Simulation summary

Task: estimate the HSE06 result for Mn2SbO2(AsO4) in Pnma.
Answer: largest atomic moment 4.11 μB, magnetisation 0.00 T and lead of parallel spins over the best other order -11 meV per magnetic atom

Task: estimate the PBEsol result for Cu2MnSn in Fm-3m.
Answer: computed band gap 0.00 eV